Formula & Symmetry & Functional & Result \\
\hline
SrMoO3 & P21/m & r2SCAN+U & elastic stiffness constant C11 277 GPa; elastic stiffness constant C12 102 GPa; elastic stiffness constant C13 147 GPa; elastic stiffness constant C22 293 GPa; elastic stiffness constant C23 130 GPa; elastic stiffness constant C33 266 GPa \\
Ni2RhTi3 & P2/m & DFT (r2SCAN) & bulk modulus 177 GPa \\